DFT results

Compound	Functional	Remark	Result
sodium-doped CuI with a dopant concentration of 10^15.5 cm⁻³, grown at 350 °C with anion share 0.4 and a hydrogen partial pressure of 10^0 bar	VASP (PBEsol with hybrid band edges)	hydrogen from H2 or its compound with the anion, whichever gives it the lower chemical potential	log10 p (cm^-3) 18.59; acceptor ionisation energy 0.150 eV; log10 dopant solubility [cm^-3] 17.27; chemical-potential supersaturation -0.219 eV
10^17 cm⁻³ Ga-doped silicon grown at a temperature of 1200 °C	VASP (PBEsol with hybrid band edges)	-	log10 p (cm^-3) 16.97; acceptor ionisation energy 0.0431 eV; chemical-potential supersaturation -1.14 eV
ZnTe (dopant: As, doping density: 10^19.25/cm³, growth: 1000 °C at anion share 0.5)	HSE (33% exchange) defect energies with mass action	-	log10 p (cm^-3) 19.25; decimal logarithm of the compensation charge density in cm⁻³ 15.88; chemical-potential supersaturation -0.0815 eV
SnO (dopant: Na, doping density: 10^19.7/cm³, growth: 270 °C at anion share 1)	our DFT code (r2SCAN)	-	log10 p (cm^-3) 19.72
magnesium-doped GaAs containing 45 mol% GaP, with a dopant concentration of 10^18.2 cm⁻³, grown at 1000 °C and anion share 0.5	VASP (PBEsol with hybrid band edges)	-	log10 p (cm^-3) 18.12; decimal logarithm of the compensation charge density in cm⁻³ 15.34; log10 dopant solubility [cm^-3] 18.81; chemical-potential supersaturation -0.305 eV
MoS2, doped with 10^20.7 cm⁻³ Nb, grown at 1100 °C with anion share 0.9	VASP (PBEsol with hybrid band edges)	-	log10 p (cm^-3) 20.70; acceptor ionisation energy 0.177 eV; chemical-potential supersaturation 0.102 eV
ZnTe with 10% CdTe, doped with 10^18.8 cm⁻³ P, grown at 1000 °C with anion share 0.1	VASP (PBEsol with hybrid band edges)	-	log10 p (cm^-3) 18.77; decimal logarithm of the compensation charge density in cm⁻³ 17.66; chemical-potential supersaturation -0.317 eV
GaSb with 40% AlSb, doped with 10^19.91 cm⁻³ Be, grown at 700 °C with anion share 1 and 10^−3 bar of hydrogen, annealed at 350 °C	HSE (33% exact exchange) defect energies in mass action	-	log10 p (cm^-3) 19.89; log10 dopant solubility [cm^-3] 19.84; chemical-potential supersaturation 0.0316 eV
SnSe (dopant: Tl, doping density: 10^17/cm³, growth: 300 °C at anion share 1)	our DFT code (r2SCAN)	-	log10 p (cm^-3) 19.36; log10 dopant solubility [cm^-3] 20.35; chemical-potential supersaturation -0.574 eV
GaAs, doped with 10^20 cm⁻³ Be, grown at 900 °C with anion share 0.65	VASP (PBEsol with hybrid band edges)	-	log10 p (cm^-3) 19.99; acceptor ionisation energy 0.0202 eV; chemical-potential supersaturation -0.163 eV
lithium-doped CuI containing 30 mol% CuBr, with a dopant concentration of 10^16 cm⁻³, grown at 225 °C and anion share 0.7	VASP (PBEsol with hybrid band edges)	-	log10 p (cm^-3) 18.21
4H-SiC:Al ([Al] = 10^19.9 cm⁻³, growth temperature 2000 °C, anion share 1)	VASP (PBEsol with hybrid band edges)	-	log10 p (cm^-3) 17.48; acceptor ionisation energy 0.354 eV; chemical-potential supersaturation -0.153 eV
WS2 (dopant: Nb, doping density: 10^18.5/cm³, growth: 650 °C at anion share 0.3)	VASP (PBEsol)	-	log10 p (cm^-3) 17.94; chemical-potential supersaturation -0.699 eV
GaSb, doped with 10^19.82 cm⁻³ Zn, grown at 450 °C with anion share 0.5	HSE (33% exact exchange) defect energies in mass action	-	log10 p (cm^-3) 19.82; decimal logarithm of the compensation charge density in cm⁻³ 13.13; chemical-potential supersaturation -0.230 eV
Ge, doped with 10^19.9 cm⁻³ Al, grown at 850 °C	VASP (PBEsol with hybrid band edges)	-	log10 p (cm^-3) 19.90; decimal logarithm of the compensation charge density in cm⁻³ 12.84
SnSe (dopant: Na, doping density: 10^20.42/cm³, growth: 700 °C at anion share 1)	our DFT code (r2SCAN)	-	log10 p (cm^-3) 20.54; decimal logarithm of the compensation charge density in cm⁻³ 16.73; chemical-potential supersaturation -0.108 eV